Relaxed structures from a DFT study of MeOH adsorbed on fluorinated rutile GeO2(110), with 5.6 terminal F and 5.6 bridging F per nm²

They can include metastable forms and reference structures, such as a clean host or a free molecule. Learned potentials proposed many of the starting structures, and made any amorphous part.

A slab (CF24Ge48H4O85), relaxed in r2SCAN+rVV10 with the first 78 atoms held:
162
Lattice="10.6193 0 0 3.3333 10.0826 0 0 0 30" pbc="T T F"
F 0.001 0 5
F 2.326 1.68 5
F 4.652 3.361 5
F 6.977 5.042 5
F 9.302 6.722 5
F 11.627 8.402 5
F 6.473 0.841 5.663
F 8.798 2.521 5.663
F 11.123 4.201 5.662
F 2.83 5.882 5.662
F 5.155 7.562 5.662
F 7.481 9.243 5.663
Ge 0 0.001 6.717
Ge 2.326 1.681 6.717
Ge 4.651 3.361 6.717
Ge 6.977 5.042 6.717
Ge 9.302 6.722 6.717
Ge 11.627 8.403 6.717
O 8.725 0.173 6.83
O 4.22 1.508 6.831
O 11.05 1.853 6.83
O 6.546 3.189 6.831
O 2.756 3.534 6.83
O 8.871 4.869 6.831
O 5.082 5.214 6.83
O 11.197 6.55 6.83
O 7.407 6.895 6.83
O 2.903 8.23 6.83
O 9.733 8.575 6.83
O 5.228 9.91 6.83
Ge 5.31 0.001 6.934
Ge 7.635 1.681 6.933
Ge 9.961 3.361 6.933
Ge 1.667 5.042 6.933
Ge 3.992 6.722 6.933
Ge 6.318 8.403 6.933
O 6.473 0.841 8.081
O 8.798 2.521 8.082
O 11.123 4.201 8.081
O 2.829 5.882 8.081
O 5.155 7.562 8.081
O 7.48 9.243 8.081
O 0.001 0 8.687
O 2.326 1.681 8.687
O 4.651 3.361 8.687
O 6.977 5.042 8.687
O 9.302 6.722 8.687
O 11.628 8.402 8.687
Ge 1.163 0.841 9.883
Ge 3.489 2.521 9.883
Ge 5.814 4.201 9.883
Ge 8.139 5.882 9.883
Ge 10.465 7.562 9.883
Ge 12.79 9.243 9.883
O 8.341 0.704 9.957
Ge 6.473 0.841 10.008
O 4.604 0.977 9.957
O 10.666 2.385 9.957
Ge 8.798 2.521 10.009
O 6.93 2.657 9.957
O 2.373 4.065 9.957
Ge 11.123 4.201 10.009
O 9.255 4.338 9.958
O 4.698 5.745 9.957
Ge 2.83 5.882 10.008
O 11.581 6.018 9.957
O 7.023 7.426 9.957
Ge 5.155 7.562 10.008
O 3.287 7.699 9.958
O 9.349 9.106 9.957
Ge 7.481 9.243 10.008
O 5.612 9.379 9.957
O 0 0.001 11.112
O 2.326 1.681 11.112
O 4.651 3.361 11.112
O 6.976 5.042 11.112
O 9.302 6.722 11.112
O 11.627 8.403 11.112
O 6.473 0.839 11.884
O 8.799 2.519 11.885
O 11.125 4.2 11.885
O 2.831 5.881 11.884
O 5.155 7.562 11.885
O 7.481 9.243 11.885
Ge 0.001 0 12.987
O 8.752 0.137 13.041
O 4.194 1.544 13.039
Ge 2.326 1.68 12.987
O 11.077 1.817 13.041
O 6.52 3.225 13.039
Ge 4.652 3.361 12.987
O 2.783 3.497 13.041
O 8.846 4.903 13.035
Ge 6.978 5.042 12.992
O 5.109 5.177 13.042
O 11.17 6.585 13.039
Ge 9.301 6.72 12.991
O 7.434 6.858 13.038
O 2.877 8.266 13.038
Ge 11.628 8.402 12.986
O 9.759 8.538 13.043
O 5.202 9.947 13.039
Ge 5.31 -0.001 13.113
Ge 7.635 1.68 13.111
Ge 9.961 3.361 13.11
Ge 1.668 5.042 13.111
Ge 3.993 6.722 13.113
Ge 6.318 8.402 13.112
O 6.473 0.843 14.307
O 8.798 2.523 14.308
O 11.122 4.202 14.308
O 2.828 5.883 14.307
O 5.156 7.563 14.309
O 7.48 9.242 14.309
O 2.328 1.679 14.914
O 4.655 3.358 14.913
O 6.985 5.041 14.916
O 9.299 6.713 14.916
O 11.63 8.4 14.912
O 3.335 10.08 14.914
Ge 1.166 0.837 16.059
Ge 3.491 2.519 16.061
Ge 5.815 4.203 16.058
Ge 8.141 5.878 16.09
Ge 10.463 7.562 16.052
Ge 12.792 9.24 16.062
O 8.37 0.667 16.166
O 4.578 1.013 16.169
O 10.693 2.346 16.161
O 6.909 2.689 16.17
O 2.401 4.027 16.162
O 9.232 4.37 16.183
O 4.718 5.71 16.16
O 11.556 6.048 16.171
O 7.051 7.387 16.174
O 3.26 7.735 16.168
O 9.376 9.076 16.156
O 5.589 9.413 16.168
Ge 6.473 0.84 16.276
Ge 8.799 2.517 16.269
Ge 11.128 4.198 16.27
Ge 2.83 5.881 16.276
Ge 5.156 7.559 16.279
Ge 7.483 9.241 16.278
F 0.003 0.001 17.333
F 2.324 1.679 17.333
F 4.65 3.36 17.33
F 6.946 5.031 17.324
F 9.321 6.751 17.324
F 11.628 8.403 17.33
F 6.479 0.836 17.994
F 8.817 2.504 17.997
F 11.144 4.17 17.994
F 2.825 5.878 17.995
F 5.149 7.563 17.996
F 7.488 9.242 17.996
H 9.091 4.229 19.233
O 8.684 5.09 19.374
H 10.547 5.971 19.741
C 9.552 5.87 20.187
H 9.1 6.857 20.277
H 9.655 5.439 21.187

A slab (CF24Ge48H4O85), relaxed in r2SCAN+rVV10 with the first 78 atoms held:
162
Lattice="10.6193 0 0 3.3333 10.0826 0 0 0 30" pbc="T T F"
F 0.001 0 5
F 2.326 1.68 5
F 4.652 3.361 5
F 6.977 5.042 5
F 9.302 6.722 5
F 11.627 8.402 5
F 6.473 0.841 5.663
F 8.798 2.521 5.663
F 11.123 4.201 5.662
F 2.83 5.882 5.662
F 5.155 7.562 5.662
F 7.481 9.243 5.663
Ge 0 0.001 6.717
Ge 2.326 1.681 6.717
Ge 4.651 3.361 6.717
Ge 6.977 5.042 6.717
Ge 9.302 6.722 6.717
Ge 11.627 8.403 6.717
O 8.725 0.173 6.83
O 4.22 1.508 6.831
O 11.05 1.853 6.83
O 6.546 3.189 6.831
O 2.756 3.534 6.83
O 8.871 4.869 6.831
O 5.082 5.214 6.83
O 11.197 6.55 6.83
O 7.407 6.895 6.83
O 2.903 8.23 6.83
O 9.733 8.575 6.83
O 5.228 9.91 6.83
Ge 5.31 0.001 6.934
Ge 7.635 1.681 6.933
Ge 9.961 3.361 6.933
Ge 1.667 5.042 6.933
Ge 3.992 6.722 6.933
Ge 6.318 8.403 6.933
O 6.473 0.841 8.081
O 8.798 2.521 8.082
O 11.123 4.201 8.081
O 2.829 5.882 8.081
O 5.155 7.562 8.081
O 7.48 9.243 8.081
O 0.001 0 8.687
O 2.326 1.681 8.687
O 4.651 3.361 8.687
O 6.977 5.042 8.687
O 9.302 6.722 8.687
O 11.628 8.402 8.687
Ge 1.163 0.841 9.883
Ge 3.489 2.521 9.883
Ge 5.814 4.201 9.883
Ge 8.139 5.882 9.883
Ge 10.465 7.562 9.883
Ge 12.79 9.243 9.883
O 8.341 0.704 9.957
Ge 6.473 0.841 10.008
O 4.604 0.977 9.957
O 10.666 2.385 9.957
Ge 8.798 2.521 10.009
O 6.93 2.657 9.957
O 2.373 4.065 9.957
Ge 11.123 4.201 10.009
O 9.255 4.338 9.958
O 4.698 5.745 9.957
Ge 2.83 5.882 10.008
O 11.581 6.018 9.957
O 7.023 7.426 9.957
Ge 5.155 7.562 10.008
O 3.287 7.699 9.958
O 9.349 9.106 9.957
Ge 7.481 9.243 10.008
O 5.612 9.379 9.957
O 0 0.001 11.112
O 2.326 1.681 11.112
O 4.651 3.361 11.112
O 6.976 5.042 11.112
O 9.302 6.722 11.112
O 11.627 8.403 11.112
O 6.472 0.841 11.885
O 8.798 2.521 11.886
O 11.123 4.202 11.885
O 2.828 5.883 11.885
O 5.154 7.564 11.884
O 7.48 9.244 11.884
Ge 0 0.001 12.987
O 8.751 0.137 13.039
O 4.194 1.546 13.043
Ge 2.325 1.682 12.986
O 11.076 1.817 13.038
O 6.52 3.225 13.038
Ge 4.652 3.363 12.992
O 2.783 3.498 13.04
O 8.844 4.906 13.042
Ge 6.975 5.041 12.992
O 5.107 5.18 13.035
O 11.17 6.586 13.041
Ge 9.301 6.722 12.987
O 7.433 6.858 13.038
O 2.876 8.267 13.04
Ge 11.627 8.403 12.987
O 9.759 8.539 13.039
O 5.202 9.947 13.04
Ge 5.31 0.001 13.113
Ge 7.635 1.682 13.113
Ge 9.96 3.361 13.114
Ge 1.666 5.041 13.111
Ge 3.992 6.722 13.109
Ge 6.319 8.403 13.11
O 6.473 0.841 14.309
O 8.797 2.521 14.31
O 11.126 4.2 14.308
O 2.831 5.881 14.308
O 5.155 7.56 14.307
O 7.48 9.241 14.307
O 10.617 0.003 14.914
O 2.323 1.683 14.912
O 4.654 3.371 14.916
O 6.968 5.043 14.916
O 9.298 6.726 14.913
O 11.625 8.405 14.914
Ge 1.161 0.843 16.062
Ge 3.49 2.521 16.052
Ge 5.812 4.206 16.091
Ge 8.138 5.881 16.057
Ge 10.462 7.564 16.061
Ge 12.787 9.246 16.059
O 8.364 0.671 16.168
O 4.577 1.008 16.156
O 10.693 2.349 16.168
O 6.902 2.697 16.174
O 2.398 4.035 16.171
O 9.235 4.373 16.16
O 4.721 5.713 16.185
O 11.552 6.057 16.162
O 7.044 7.394 16.17
O 3.26 7.737 16.16
O 9.375 9.07 16.169
O 5.582 9.417 16.165
Ge 6.47 0.843 16.278
Ge 8.797 2.524 16.279
Ge 11.123 4.202 16.276
Ge 2.825 5.885 16.269
Ge 5.154 7.567 16.269
Ge 7.48 9.244 16.276
F 10.617 -0.001 17.333
F 2.325 1.68 17.329
F 4.632 3.331 17.324
F 7.007 5.052 17.324
F 9.303 6.724 17.33
F 11.63 8.404 17.332
F 6.465 0.842 17.996
F 8.804 2.521 17.996
F 11.128 4.206 17.995
F 2.809 5.915 17.994
F 5.136 7.58 17.997
F 7.473 9.248 17.994
H 4.85 5.859 19.221
O 5.265 5.002 19.367
H 3.403 4.125 19.749
C 4.404 4.218 20.183
H 4.853 3.229 20.262
H 4.313 4.641 21.188
